cubic molybdenum(III) fluoride (No. 221), bands: r2scan | constrained RPA (on r²SCAN's bands without spin) | partially screened Coulomb interaction U of the frontier d bands (cRPA) 6.3 eV | on-site exchange interaction J of the frontier d bands in the constrained random-phase approximation 0.41 eV | correlation strength U/W of the frontier d bands from constrained RPA 3.36 | energy needed to transfer an electron from one ion to another, normalized by its orbitals' broadening from hopping 3.89
monoclinic copper hydroxide fluoride (No. 7) | constrained RPA (on PBEsol's bands without spin) | partially screened Coulomb interaction U of the frontier d bands (cRPA) 1.8 eV | correlation strength U/W of the frontier d bands from constrained RPA 1.19 | energy needed to transfer an electron from one ion to another, normalized by its orbitals' broadening from hopping 1.39
monoclinic cesium trichlorocuprate(II) (No. 15), bands: r2scan | constrained RPA (on r²SCAN's bands without spin) | partially screened Coulomb interaction U of the frontier d bands (cRPA) 2.6 eV | correlation strength U/W of the frontier d bands from constrained RPA 6.08 | energy needed to transfer an electron from one ion to another, normalized by its orbitals' broadening from hopping 6.14
cubic Cu2ZnO4 (copper zinc oxide) (No. 227), bands: r2scan | constrained RPA (on r²SCAN's bands without spin) | partially screened Coulomb interaction U of the frontier d bands (cRPA) 2.5 eV | on-site exchange interaction J of the frontier d bands in the constrained random-phase approximation 0.35 eV | correlation strength U/W of the frontier d bands from constrained RPA 1.56 | energy needed to transfer an electron from one ion to another, normalized by its orbitals' broadening from hopping 2.10
orthorhombic MgV2O5 (magnesium vanadium oxide) (No. 63) | constrained RPA (on PBEsol's bands without spin) | partially screened Coulomb interaction U of the frontier d bands (cRPA) 2.5 eV | correlation strength U/W of the frontier d bands from constrained RPA 2.34 | energy needed to transfer an electron from one ion to another, normalized by its orbitals' broadening from hopping 2.61
monoclinic copper(II) diselenite (No. 15), bands: r2scan | constrained RPA (on r²SCAN's bands without spin) | partially screened Coulomb interaction U of the frontier d bands (cRPA) 3.4 eV | correlation strength U/W of the frontier d bands from constrained RPA 3.97 | energy needed to transfer an electron from one ion to another, normalized by its orbitals' broadening from hopping 3.44
Li2CuO2 (Immm) | constrained RPA (on PBEsol's bands without spin) | partially screened Coulomb interaction U of the frontier d bands (cRPA) 3.4 eV | correlation strength U/W of the frontier d bands from constrained RPA 3.00 | energy needed to transfer an electron from one ion to another, normalized by its orbitals' broadening from hopping 4.13
ureyite (NaCrSi2O6) | constrained RPA (on PBEsol's bands without spin) | partially screened Coulomb interaction U of the frontier d bands (cRPA) 4.3 eV | on-site exchange interaction J of the frontier d bands in the constrained random-phase approximation 0.48 eV | correlation strength U/W of the frontier d bands from constrained RPA 8.17 | energy needed to transfer an electron from one ion to another, normalized by its orbitals' broadening from hopping 9.38